DFT results

- rock-salt TiN in Fm-3m: AM05 (remark: without LO-TO splitting) ω_max(Γ) 537 1/cm